DFT results

Neutral V_Ga (6-fold site) in Ga4Ru3 [P-1] (35-atom simulation cell, Ga-rich chemical potentials) was studied in MACE-MPA-0 (machine-learned potential), where its defect formation enthalpy ΔHf equals 1.89 eV.

Within PET-MAD-S 1.6 (machine-learned potential), neutral Nb_Si (site 2 of 4) in NbTa3Si4C8 [P3m1] (48-site supercell, all Δμ = 0 relative to the elemental phases) is found to have a defect formation enthalpy ΔHf of 0.80 eV.

Within rSCAN, a neutral As-on-Ga antisite in GaAl2As3 [P3m1] (24-atom cell, from the pure elements) (remark: doubtful: it includes the strain energy of another functional's geometry) is found to have a defect formation enthalpy ΔHf of 2.36 eV.

Neutral V_As (next to 1 Al and 3 Ga) in Al4GaP3As2 [Cm] (30-site supercell, all Δμ = 0 relative to the elemental phases) was studied in SevenNet-l3i5+D3(BJ) (machine-learned potential), where its defect formation enthalpy ΔHf equals 2.76 eV.